Calculated properties

NaAg2Br2Cl (Cmc21) | r2SCAN+rVV10 | electric field gradient Vzz at Na: 0.35 ×10²¹ V/m² | ηQ(Na): 0.29 | size of the Na NMR quadrupolar coupling CQ: 0.887 MHz | highest-frequency Na NQR line: 0.450 MHz | electric field gradient Vzz at Ag: 1.38 ×10²¹ V/m² | ηQ(Ag): 0.66
NaMgBi (P4/nmm) | r2SCAN+rVV10 | calculated Eg^dir (with SOC): 0.21 eV